Simulation summary

Within r²SCAN shifted to the HSE06 gap, CdCrPuO6 (space group P-31c) is found to have a refractive index at 589 nm (across c) of 2.38 and a refractive index at 589 nm (along c) of 1.87.
C₄Hf₃Ta (space group Cmmm, No. 65) was studied in DFT-r2SCAN, where its bulk modulus equals 270 GPa.
As₂FeTi₃ (space group P-4m2, No. 115) was studied in DFT-r2SCAN, where its volume equals 15.1 Å³/atom.
Ca₃P₃Rh₂ (space group Cmcm, No. 63) was studied in DFT-r2SCAN, where its states at the Fermi level per eV per atom of its element (Ca 3d) equals 0.18, its states at the Fermi level per eV per atom of its element (Rh 4d) equals 0.57 and its states at the Fermi level per eV per atom of its element (P 3p) equals 0.28.